First-principles data

- C2NS5Cl (P1): r2SCAN+D4 E$_{form}$ 0.20 eV/atom
- Tb$_{2}$O$_{3}$ (#167): r2SCAN E$_{form}$ -3.83 eV/atom; vs experiment: Tb2O3 (cubic, Ia-3): formation enthalpy -1865.2 kJ/mol, or -3.8663 eV/atom (298 K)